{"compound": "triclinic MnBiNbO5 (manganese bismuth niobium oxide)", "space_group": "P1", "system": "cadmium atom occupying a bismuth lattice site, sublattice concentration 1/4", "method": "HSE06 hybrid DFT", "average distance from the dopant site to its 5 nearest neighbors [angstrom]": 2.254}
{"compound": "monoclinic LiScSi2O6", "space_group": "C2/c", "system": "(001) facet, 10.1-Å-thick slab", "method": "MS-PBEl", "ionization energy [eV]": 5.78}
{"compound": "monoclinic In2BiSbTe4", "space_group": "P2/m", "system": "neutral tellurium vacancy (next to 1 Bi, 3 In and 2 Sb), 32-atom supercell, referenced to the pure elements", "method": "r2SCAN meta-GGA", "remark": "doubtful", "E_form [eV]": 0.75}
{"compound": "TiCoGe2", "space_group": "P4/nmm", "method": "HSE06 hybrid DFT", "remark": "doubtful: it includes the strain energy of another functional's geometry", "heat of formation [eV atom⁻¹]": -0.30}
{"compound": "orthorhombic In2PAs", "space_group": "Pmc21", "system": "tin atom occupying an indium lattice site (site 2 of 2), sublattice concentration 1/16", "method": "r2SCAN meta-GGA", "a-axis length [angstrom]": 4.261, "unit cell dimension b [angstrom]": 7.395, "unit-cell parameter c [angstrom]": 6.940, "average distance from the dopant site to its 4 nearest neighbors [angstrom]": 2.623, "volume change per atom [%]": 1.031}
{"compound": "Sc2PTe2", "system": "freestanding sheet", "method": "DFT-LDA", "work function [eV]": 5.71}
{"compound": "monoclinic Sr2In2O5 (strontium indium oxide)", "space_group": "C2/m", "method": "GW (G₀W₀@PBE)", "calculated Eg^dir [eV]": 3.193}
{"compound": "monoclinic InGaAlSb3 (indium gallium aluminum antimonide)", "space_group": "P2", "system": "thallium atom occupying an indium lattice site, sublattice concentration 1/4", "method": "r2SCAN+D3(BJ)", "substitutional energy [eV]": 0.72}
{"compound": "monoclinic LaAgSeTe", "space_group": "P21/c", "system": "sulfur atom occupying a tellurium lattice site, sublattice concentration 1/8", "method": "r2SCAN meta-GGA", "substitutional energy [eV]": -0.36}
{"compound": "hexagonal RhSn intermetallic", "space_group": "P63/mmc", "system": "(11-20) facet, 7.8-Å-thick slab", "method": "DFT-LDA", "calculated energy gap [eV]": 0.00}
{"compound": "orthorhombic In5Ga2P2As5", "space_group": "Imm2", "system": "neutral gallium vacancy, 28-atom supercell, referenced to the pure elements", "method": "HSE06 hybrid DFT", "remark": "doubtful: it includes the strain energy of another functional's geometry", "E_form [eV]": 4.59}
{"compound": "monoclinic Hf2Ti2P5 (hafnium titanium phosphide)", "space_group": "C2/m", "method": "r2SCAN meta-GGA", "volume [Å3/atom]": 18.2}
{"compound": "4Hb-TaS2", "space_group": "P63/mmc", "system": "Zn substituting for Ta (site 2 of 2), 1 in 12", "method": "rVV10", "substitutional energy [eV]": 3.33}
{"compound": "tetragonal La8Ge5Sb", "space_group": "I-4", "system": "neutral lanthanum vacancy (9-fold site), 28-atom supercell, referenced to the pure elements", "method": "vdW-DF2", "remark": "doubtful: it includes the strain energy of another functional's geometry", "E_form [eV]": 1.58}
{"compound": "Hf2CuGe2", "space_group": "C2/m", "system": "(100) surface, 8.9 Å film", "method": "DFT (PBEsol)", "calculated energy gap [eV]": 0.00}
{"compound": "trigonal HfPt4S2Se8", "space_group": "P-3m1", "system": "phosphorus atom occupying a selenium lattice site (site 1 of 4), x_P = 12.5%", "method": "rVV10", "DOS near EF (about ±0.4 eV) [states/eV per atom]": 0.299}
{"compound": "A15 Ta3Sn", "system": "yttrium atom occupying a tantalum lattice site, sublattice concentration 1/24", "method": "DFT-LDA", "DOS near EF (about ±0.4 eV) [states/eV per atom]": 1.001}
{"compound": "In4AsSb3", "space_group": "I-42m", "system": "neutral In-on-Sb antisite (site 2 of 2), 32-atom cell, from the pure elements", "method": "AM05", "remark": "doubtful: it includes the strain energy of another functional's geometry", "E_form [eV]": 1.00}
{"compound": "trigonal Mg3Zn5S5Se3", "space_group": "P3m1", "system": "neutral fluorine in an interstitial position, supercell of 48 atoms", "method": "r2SCAN meta-GGA", "maximum atomic displacement in the host lattice [angstrom]": 0.346}
{"compound": "tetragonal YMn2Pd9 intermetallic", "space_group": "P4/mmm", "system": "zinc atom occupying a manganese lattice site, sublattice concentration 1/4", "method": "DFT (PBEsol)", "remark": "not the ground state", "DOS near EF (about ±0.4 eV) [states/eV per atom]": 0.811, "DOS spin polarization near EF [%]": 3.86, "net μ_spin per cell [μ_B]": 12.25, "maximum atom-resolved spin moment [μ_B]": 3.870}
{"compound": "tetragonal Au2PdSn intermetallic", "space_group": "I-4m2", "system": "(100) facet, 4.1-Å-thick slab", "method": "HSE06 hybrid DFT", "remark": "doubtful", "DOS near EF (about ±0.2 eV) [states/eV per atom]": 0.253}
{"compound": "Co3Pt3Ni2", "space_group": "Immm", "system": "(100) surface, 3.6 Å film", "method": "HSE06 hybrid DFT", "calculated energy gap [eV]": 0.00}
{"compound": "tetragonal VWPd4 intermetallic", "space_group": "P4/mmm", "system": "(110) facet, 7.7-Å-thick slab", "method": "r2SCAN meta-GGA", "DOS near EF (about ±0.2 eV) [states/eV per atom]": 0.919}
{"compound": "NiAs-type CoSb", "space_group": "P63/mmc", "system": "tin atom occupying an antimony lattice site, sublattice concentration 1/16", "method": "HSE06 hybrid DFT", "substitutional energy [eV]": 0.33}
{"compound": "ZrCo4Au", "space_group": "F-43m", "system": "neutral Zr vacancy, 24-atom cell, from the pure elements", "method": "DFT (PBEsol)", "E_form [eV]": 4.88}
{"compound": "hexagonal Mn6GaGe (manganese gallium germanide)", "space_group": "P-6m2", "system": "chromium atom occupying a manganese lattice site (site 2 of 2), sublattice concentration 1/18", "method": "DFT (PBEsol)", "remark": "doubtful", "substitutional energy [eV]": -0.02}
{"compound": "monoclinic Hf2ZrV2Se10 (hafnium zirconium vanadium selenide)", "space_group": "C2/m", "system": "phosphorus atom occupying a selenium lattice site (next to 2 Hf and 1 V), x_P = 5%", "method": "r2SCAN+D3(BJ)", "a-axis length [angstrom]": 13.65, "unit cell dimension b [angstrom]": 3.639, "unit-cell parameter c [angstrom]": 13.92, "average distance from the dopant site to its 3 nearest neighbors [angstrom]": 2.476, "volume change per atom [%]": -1.137}
{"compound": "tetragonal Nb2RuB2 (niobium ruthenium boride)", "space_group": "P4/mnc", "system": "carbon atom occupying a boron lattice site, sublattice concentration 1/16", "method": "r2SCAN meta-GGA", "substitutional energy [eV]": 1.42}
{"compound": "monoclinic BiSbGe2O7", "space_group": "C2", "method": "DFT (PBEsol)", "directionally averaged hole effective mass (harmonic mean) [m0]": 1.309}
{"compound": "tetragonal MgLa2P2 (magnesium lanthanum phosphide)", "space_group": "P4/mbm", "system": "(101) facet, 10.6-Å-thick slab", "method": "SevenNet-l3i5 (machine-learned potential)", "surface energy per unit area [J m-2]": 1.04}
{"compound": "hexagonal SiGe", "space_group": "P63mc", "system": "neutral silicon vacancy (site 1 of 3), Ge-rich case, periodic cell with 36 atoms", "method": "MACE-MPA-0 (machine-learned potential)", "E_form [eV]": 2.05}
{"compound": "tetragonal Mg3HfPd4 intermetallic", "space_group": "P4/mmm", "system": "(110) facet, 11.5-Å-thick slab", "method": "MS-PBEl", "DOS near EF (about ±0.2 eV) [states/eV per atom]": 0.459}